cubic Pb3CuNb12 (Fm-3)
functional: PET-MAD-S 1.6 (machine-learned potential)
K_0: 132 GPa

tetragonal Ga2AgAsTe2 (I-4m2)
functional: r²SCAN
K_0: 53 GPa

orthorhombic NbMoSe4 (Pmma)
functional: r2SCAN+D3(BJ)
K_0: 47 GPa

Mn3Fe6Co4Ni2 (P-1)
functional: PET-OMat-S (machine-learned potential)
K_0: 68 GPa

orthorhombic Ga3Cu2NiZrSc2 (Amm2)
functional: r²SCAN
K_0: 121 GPa

tetragonal ZnFeLa2C (P4/mmm)
functional: PBEsol
K_0: 94 GPa

monoclinic Mo3S3SeTe2 (Cm)
functional: rVV10
K_0: 48 GPa

orthorhombic Mg2Sr3Ba3 (Immm)
functional: PBEsol
K_0: 13 GPa